Calculated properties

PET-OMat-S (machine-learned potential) gives a (0 0 1)-oriented surface of MnP (manganese phosphide) in Pnma, #62 (5.8 Å thick film) a surface formation energy of 1.84 J m⁻².

DFT-PBE predicts that the (11-20) surface of KCrS2 in R-3m (3.6 Å film) has a surface formation energy of 0.36 J m⁻².

r²SCAN+rVV10 predicts that a (11$\bar{2}$0)-oriented surface of TiCrC$_2$ in R$\bar{3}$m, #166 (8.8 Å thick film) (remark: doubtful: it includes the strain energy of another functional's geometry) has a surface formation energy of 3.23 J m⁻².

MACE-MPA-0+D3(BJ) (machine-learned potential) gives the (010) surface of TiGeO4 in Cmmm (6.4 Å film) a surface formation energy of 0.94 J m⁻².

DFT-PBE gives a (0 1 0)-oriented surface of Ta$_2$O$_5$ (tantalum pentoxide) in Cmmm, #65 (6.5 Å thick film) (remark: doubtful: it includes the strain energy of another functional's geometry) a surface formation energy of 0.65 J m⁻².

DFT-PBE gives a (1 1 0)-oriented surface of Sn$_7$S$_2$Se$_5$ in C2/m, #12 (8.1 Å thick film) (remark: doubtful: it includes the strain energy of another functional's geometry) a surface formation energy of 0.19 J m⁻².

DFT-PBEsol gives the (11-20) surface of hcp Ru in P63/mmc (4.1 Å film) (remark: doubtful: it includes the strain energy of another functional's geometry) a surface formation energy of 3.72 J m⁻².

SevenNet-l3i5 (machine-learned potential) predicts that a (11$\bar{2}$0)-oriented surface of O3-lithium cobalt oxide (7.0 Å thick film) has a surface formation energy of 1.32 J m⁻².

DFT (LDA) gives a (0 1 0)-oriented surface of m-zirconia (10.5 Å thick film) (remark: doubtful: it includes the strain energy of another functional's geometry) a surface formation energy of 2.61 J m⁻². In the lab, ZrO2 (monoclinic, P21/c) shows a mean surface energy of 1.9 J/m² (surface enthalpy, derived from calorimetric data).

WC predicts that the (100) surface of NbMo in P2/m (9.3 Å film) (remark: doubtful: it includes the strain energy of another functional's geometry) has a surface formation energy of 3.03 J m⁻².

PET-MAD-S 1.6 (machine-learned potential) predicts that a (0001)-oriented surface of phenacite-type germanium nitride (4.7 Å thick film) has a surface formation energy of 2.32 J m⁻².

PET-OMAD-S (machine-learned potential) predicts that a (1 1 1)-oriented surface of L12 MgAg$_3$ in Pm$\bar{3}$m, #221 (9.4 Å thick film) has a surface formation energy of 0.95 J m⁻².

PET-OMat-S (machine-learned potential) predicts that a (0 0 1)-oriented surface of CoCu in P2/m, #10 (12.1 Å thick film) has a surface formation energy of 1.75 J m⁻².

DFT-PBE predicts that a (11$\bar{2}$0)-oriented surface of Al$_2$Ni in P$\bar{3}$m1, #164 (5.6 Å thick film) has a surface formation energy of 1.43 J m⁻².

MACE-MPA-0 (machine-learned potential) gives the (100) surface of Al3N2As in Imm2 (9.9 Å film) a surface formation energy of 1.08 J m⁻².

SevenNet-0 (machine-learned potential) gives the (11-20) surface of Ta2CSe in P-6m2 (7.9 Å film) a surface formation energy of 1.28 J m⁻².

DFT-PBE predicts that a (1 0 0)-oriented surface of WMo in Cmmm, #65 (9.4 Å thick film) (remark: doubtful: it includes the strain energy of another functional's geometry) has a surface formation energy of 3.78 J m⁻².

revPBE predicts that the (100) surface of Mg4Zn3O7 in C2/m (9.5 Å film) (remark: doubtful: it includes the strain energy of another functional's geometry) has a surface formation energy of 0.96 J m⁻².

DFT-PBEsol gives the (11-20) surface of In5P2AsSb2 in R3m (8.7 Å film) a surface formation energy of 0.45 J m⁻².

DFT-PBEsol predicts that a (0 0 1)-oriented surface of ZnS (zinc sulfide) in P4$_2$/mnm, #136 (11.4 Å thick film) has a surface formation energy of 0.55 J m⁻².

SevenNet-l3i5 (machine-learned potential) gives the (10-10) surface of HfZrC2 in R-3m (4.7 Å film) a surface formation energy of 3.51 J m⁻².

PET-OMat-S+D3(BJ) (machine-learned potential) gives the (010) surface of In4GaP4As in Cm (4.1 Å film) a surface formation energy of 0.66 J m⁻².

DFT-PBE gives the (100) surface of NbO2 in C2/m (12.4 Å film) a surface formation energy of 1.20 J m⁻².

DFT-PBEsol gives a (0 1 0)-oriented surface of Ta$_2$NbCN$_2$ in Amm2, #38 (9.2 Å thick film) a surface formation energy of 3.59 J m⁻².

DFT-PBEsol predicts that a (1 1 0)-oriented surface of TiNbCu$_2$ in P4mm, #99 (8.8 Å thick film) has a surface formation energy of 2.16 J m⁻².

DFT-r2SCAN predicts that a (0 1 0)-oriented surface of GaAlN$_2$ in Cm, #8 (7.9 Å thick film) (remark: doubtful: it includes the strain energy of another functional's geometry) has a surface formation energy of 2.20 J m⁻².

DFT-PBE gives the (110) surface of AgCuZn2 in P4/mmm (6.4 Å film) a surface formation energy of 0.96 J m⁻².

DFT-PBE gives the (11-20) surface of geikielite (MgTiO3) in R-3 (5.1 Å film) a surface formation energy of 1.08 J m⁻².

DFT-PBEsol gives a (0 1 0)-oriented surface of HfTiNbN$_3$ in Imm2, #44 (4.4 Å thick film) a surface formation energy of 1.56 J m⁻².

DFT-PBE gives a (11$\bar{2}$0)-oriented surface of Si$_3$C in R3m, #160 (3.4 Å thick film) a surface formation energy of 0.68 J m⁻².

DFT-PBE predicts that a (1 1 0)-oriented surface of antifluorite magnesium plumbide (14.7 Å thick film) has a surface formation energy of 0.48 J m⁻².

PBE+D3(BJ) predicts that a (1 1 0)-oriented surface of KNaSe in F$\bar{4}$3m, #216 (7.7 Å thick film) (remark: doubtful: it includes the strain energy of another functional's geometry) has a surface formation energy of 0.39 J m⁻².